Compound & Space group & System & Method & Result \\
\hline
MnIr$_{3}$Al$_{2}$ & P$\bar{3}$m1 & Ga at the Al position (Ga$_{\mathrm{Al}}$), 1 in 12 & HSE06 hybrid DFT & density of states within about 0.4 eV of the Fermi level 0.203 states/eV per atom; spin polarisation near the Fermi level 37.78 %; net spin moment of the cell 26.95 μB; largest spin moment on one atom 4.138 μB \\
LiRhGa$_{2}$ & Fm$\bar{3}$m & Ir at the Rh position (Ir$_{\mathrm{Rh}}$), 1 in 8 & PET-OMat-S (machine-learned potential) & substitution energy 0.2 eV \\
In$_{4}$Al$_{3}$Sb$_{7}$ & Cm & neutral missing In atom (v$_{\mathrm{In}}$) (site 1 of 4), 42-atom cell, from the pure elements & DFT (PBEsol) & formation energy 1.9 eV \\
δ-AuSn & P6$_{3}$/mmc & Ga at the Au position (Ga$_{\mathrm{Au}}$), 25% Ga & mBEEF & density of states within about 0.4 eV of the Fermi level 0.386 states/eV per atom \\